Q: What does PET-MAD-S 1.6 (machine-learned potential) give for a neutral vacancy on the S sublattice (next to 3 Ta) in TaWS4 (No. 187) (24-atom supercell, elemental reference states) (remark: doubtful: it includes the strain energy of another functional's geometry)?
A: The E_form is 3.30 eV.

Q: What does SevenNet-l3i5 (machine-learned potential) give for a neutral Ta interstitial in TaAl (P4/mmm) (32-atom cell, Ta-rich)?
A: The E_form is 3.30 eV.

Q: What does GGA-PBE give for a neutral vacancy on the N sublattice in delta′-dititanium nitride (Ti-rich case, periodic cell with 30 atoms)?
A: The E_form is 0.49 eV.

Task: estimate the r²SCAN result for a neutral N interstitial in Li2PNO2 (No. 36) (48-atom supercell, elemental reference states).
Answer: E_form 4.41 eV

Task: estimate the GGA-PBEsol result for a neutral Zr interstitial in HZO (No. 115) (24-atom supercell, elemental reference states) (remark: doubtful: it includes the strain energy of another functional's geometry).
Answer: E_form 2.74 eV

Task: estimate the LDA result for a neutral Cd antisite on the Te site (site 3 of 3) in Cd5Se2Te3 (No. 8) (30-atom supercell, elemental reference states) (remark: doubtful: it includes the strain energy of another functional's geometry).
Answer: E_form 2.99 eV

Q: What does GGA-PBE give for a neutral As vacancy (next to 1 Ga and 3 In) in In3GaP2As2 (Pm) (32-atom cell, from the pure elements) (remark: doubtful: it includes the strain energy of another functional's geometry)?
A: The E_form is 1.37 eV.

Task: estimate the GGA-PBE result for a neutral vacancy on the N sublattice (next to 1 Ga and 3 In) in In3GaAl2N6 (No. 156) (36-atom supercell, elemental reference states).
Answer: E_form 1.21 eV